DFT results

* free-standing wurtzite (P6_3mc) AlN(0001) slab with 7 cation layers, 2 × 2, OH⁻ and H⁺ adsorbed on the positive and negative faces respectively, 3 of each per cell, 1 Lu for Al per 33 Å² cell in the middle layers: LDA on r2SCAN+rVV10 geometries (remark: not checked against measurements) solution energy (taking up rock-salt LuN and giving off wurtzite AlN) 1.912 eV per Lu